Q: What does a collision-limit estimate on CCSD(T)//PBE0-D3(BJ) give for the gas-phase reaction SiMe3Br → SiMe2Br + Me (remark: not checked against measurements)?
A: The upper-limit estimate of log10(k$_∞$ / s⁻¹) at T = 200 °C is -23.3, the upper-limit estimate of log10(k$_∞$ / s⁻¹) at T = 300 °C is -15.9 and the upper-limit estimate of log10(k$_∞$ / s⁻¹) at T = 400 °C is -10.8.

Task: estimate the PBEsol ΔSCF on r2SCAN+rVV10 geometries result for a Hf atom (in Cl3Hf; bonded to 3 Cl, and to 3 O of the surface) of the adsorbed product of the step O-H* + HfCl4 → O-HfCl3* + HCl on hydroxylated β-Ga$_2$O$_3$(010) surface with 5.8 terminal and 5.8 bridging OH groups per nm² (coverage 0.73 per nm²) (remark: its lab check passed, but had no case like this; its calibration, in a metal, may not carry over; the product may have lower forms; less sure for a transition metal in a compound).
Answer: Hf 4f7/2 XPS binding energy referred to the vacuum level of the surface before adsorption and calibrated to a single measured peak 21.90 eV